Calculated properties

According to r2SCAN on r2SCAN+rVV10 geometries, the adsorbed product of the step O-H* + Hf(NMe2)4 → O-Hf(NMe2)3* + HNMe2 on AlN(10-10) fully covered with Al-OH and N-H groups (one OH per top Al, one H per top N) (at a coverage of 1.08/nm²) (remark: the surface is metastable, as it has a lower form; the product may have lower forms) has a shift of the vacuum level by the adsorbate (relative to the adsorbate-free surface) of 0.24 eV.
According to r2SCAN on r2SCAN+rVV10 geometries, intact adsorbed AlMe2(OiPr) on amorphous Si3N4 with NH2 and NH surface densities of 4.3 and 4.3 nm⁻², respectively (at a coverage of 0.86/nm²) (remark: one small patch, and a learned potential made the glass; the surface is metastable, as it has a lower form) has a shift of the vacuum level by the adsorbate (relative to the adsorbate-free surface) of 0.70 eV.
At the r2SCAN on r2SCAN+rVV10 geometries level, intact adsorbed BMe3 on clean (100) surface of silicon with p(2×2) ordering of buckled dimers (at a coverage of 0.85/nm²) (remark: at best metastable, as a reacted form is lower) shows a shift of the vacuum level by the adsorbate (relative to the adsorbate-free surface) of 0.34 eV.
At the r2SCAN on r2SCAN+rVV10 geometries level, intact adsorbed pyridine on a-HfO2 functionalized with OH at 6.7 groups/nm² (at a coverage of 0.84/nm²) (remark: one small patch, and a learned potential made the glass) shows a shift of the vacuum level by the adsorbate (relative to the adsorbate-free surface) of -0.40 eV.
According to r2SCAN on r2SCAN+rVV10 geometries, the adsorbed product of the step O-H* + Hf(NEtMe)4 → O-Hf(NEtMe)3* + HNEtMe on Ge(100)-(2×1), with one OH and one H on each dimer, and every OH on the same side of the row (coverage 0.78 per nm²) (remark: the product may have lower forms) has a shift of the vacuum level by the adsorbate (relative to the adsorbate-free surface) of -0.44 eV.
According to r2SCAN on r2SCAN+rVV10 geometries, reacted Si(OEt)4 (split into C6H15O3Si (on O) and C2H5O (on Si)) on dried amorphous SiO2, with strained, exposed Si and 1.4 free OH per nm² (coverage 0.69 per nm²) (remark: one small patch, and a learned potential made the glass; the surface is metastable, as it has a lower form; other products may be lower) has a shift of the vacuum level by the adsorbate (relative to the adsorbate-free surface) of -0.72 eV.
According to r2SCAN on r2SCAN+rVV10 geometries, intact adsorbed AlMe2(OiPr) on Al2O3(0001) (α phase, clean surface) (at a coverage of 0.73/nm²) (remark: at best metastable, as a reacted form is lower) has a shift of the vacuum level by the adsorbate (relative to the adsorbate-free surface) of -0.60 eV.
At the r2SCAN on r2SCAN+rVV10 geometries level, reacted ClF3 (split into ClF2 (on In and O) and F (on Zn)) on bare amorphous InGaZnO4 (coverage 0.86 per nm²) (remark: one small patch, and a learned potential made the glass; other products may be lower) shows a shift of the vacuum level by the adsorbate (relative to the adsorbate-free surface) of -0.36 eV.
According to r2SCAN on r2SCAN+rVV10 geometries, intact adsorbed HfBr4 on dimerized (100) surface of Si0.5Ge0.5 with (2×1) periodicity and one hydrogen atom adsorbed on each dimer atom (at a coverage of 0.82/nm²) (remark: one random arrangement of the alloy) has a shift of the vacuum level by the adsorbate (relative to the adsorbate-free surface) of 0.46 eV.
At the r2SCAN on r2SCAN+rVV10 geometries level, the adsorbed product of the step OH* + aniline → NHPh* + H2O on hydroxylated monoclinic ZrO2(-111), with 4.5 bridging OH per nm² (coverage 0.75 per nm²) (remark: the product may have lower forms) shows a shift of the vacuum level by the adsorbate (relative to the adsorbate-free surface) of -0.01 eV.
At the r2SCAN on r2SCAN+rVV10 geometries level, reacted SiMe3Cl (split into C3H9Si (on O) and Cl (on Ti)) on clean anatase TiO2(101) surface (at a coverage of 0.86/nm²) (remark: other products may be lower) shows a shift of the vacuum level by the adsorbate (relative to the adsorbate-free surface) of -0.27 eV.
At the r2SCAN on r2SCAN+rVV10 geometries level, the adsorbed product of the step OH* + MeSO3H → O3SMe* + H2O on OH-terminated bixbyite In2O3(111) with a bridging OH density of 3.4 nm⁻² (at a coverage of 0.56/nm²) (remark: the product may have lower forms) shows a shift of the vacuum level by the adsorbate (relative to the adsorbate-free surface) of -0.25 eV.